DFT results

Task: estimate the PET-OMat-S (machine-learned potential) result for AgCuAl in Cc (remark: without LO-TO splitting).
Answer: highest zone-center phonon frequency 301 cm⁻¹

Q: What does DFT (r2SCAN) give for LaPd₂Pt₂Ag in Imm2 (with the lattice vectors of SrPd₂Pt₂Ag) (remark: without LO-TO splitting)?
A: The highest zone-center phonon frequency is 253 cm⁻¹.

Task: estimate the hybrid DFT (HSE06) result for MgCd2Se2Te in Imm2 (remark: without LO-TO splitting).
Answer: highest zone-center phonon frequency 275 cm⁻¹

Q: What does PET-OMAD-S (machine-learned potential) give for BePbSb₂ in I4̄2d (under biaxial strain of -1% in the (100) plane) (remark: without LO-TO splitting)?
A: The highest zone-center phonon frequency is 499 cm⁻¹.

Q: What does DFT (r2SCAN) give for L11 PtCu in R-3m (+1.5% biaxial strain in the (11-20) plane) (remark: without LO-TO splitting)?
A: The highest zone-center phonon frequency is 221 cm⁻¹.

Q: What does vdW-DF2 give for ordered HgS₀.₇₅Te₀.₂₅ in P4̄m2 (remark: without LO-TO splitting)?
A: The highest zone-center phonon frequency is 213 cm⁻¹.

Q: What does rVV10 give for HfTi4S10 in C2/m (remark: without LO-TO splitting)?
A: The highest zone-center phonon frequency is 350 cm⁻¹.

Q: What does hybrid DFT (HSE06) give for LiSrZnF6 in P312 (-0.75% biaxial strain in the (0001) plane) (remark: without LO-TO splitting)?
A: The highest zone-center phonon frequency is 450 cm⁻¹.